DFT results

Compound; Symmetry; System; Method; Remark; Result
ordered Cs₀.₅Li₀.₅Br; P4/nmm; (100) surface plane, 7.8 Å thick film; PBE+D3; -; calculated band gap 4.0 eV
GeSi2N4; Pm; neutral N vacancy (site 1 of 8), 28-atom cell, from the pure elements; GGA-PBEsol; doubtful; defect formation energy 4.3 eV